DFT results

compound, space group, functional, cell volume per atom [A^3/atom]
YbAuAs, P-62m, r2SCAN meta-GGA, 20.6